Calculated properties

[r2SCAN+rVV10] Br (Cmce), at 4 GPa: electron effective mass m* = 3.10 mₑ
[HSE06+D3(BJ)] C10H6P4O4 (Fmmm): electron effective mass m* = 0.21 mₑ
[SCAN] rhombohedral BN, +1.5% shear deformation between [1-100] and [11-20]: electron effective mass m* = 0.49 mₑ
[r²SCAN] MgZnSi2O6 (P3m1): electron effective mass m* = 0.35 mₑ
[r2SCAN+rVV10] SrAl2ZrO6 (R32): electron effective mass m* = 1.40 mₑ
[LDA] Ca2PbO3 (P-3m1) (remark: doubtful): electron effective mass m* = 1.07 mₑ
[rVV10] C14H14N4O6 (P-1): electron effective mass m* = 4.15 mₑ
[LDA] Cd3Be2STe4 (Cm), +4.5% shear strain between [010] and [100]: electron effective mass m* = 0.12 mₑ
[r²SCAN] Mg6TeSe5 (C2/m) (remark: doubtful): electron effective mass m* = 0.29 mₑ
[TPSS] Ca2BiTaO6 (Fm-3m) (remark: doubtful): electron effective mass m* = 0.56 mₑ
[GLLB-SC] Pb2Mg2SSe3 (P4mm), (110) in-plane biaxial strain of +1.5%: electron effective mass m* = 0.24 mₑ
[MGGAC] ordered InSe0.25S0.75 (Cm): electron effective mass m* = 0.21 mₑ
[GGA-PBEsol] BaRa2In3Si3H3 (R3): electron effective mass m* = 0.27 mₑ
[GGA-PBEsol] Cu2ZnSnS4 (I-4), at 16 GPa: electron effective mass m* = 0.11 mₑ
[r²SCAN] Y3Cu3SeS5 (P31m): electron effective mass m* = 0.80 mₑ
[GGA-PBEsol] BaCdPCl (R3m): electron effective mass m* = 0.18 mₑ